DFT results

Compound & Symmetry & Functional & Computed E$_{g}$^dir [eV] \\
\hline
K4CdP2 & R-3m & LDA & 0.992 \\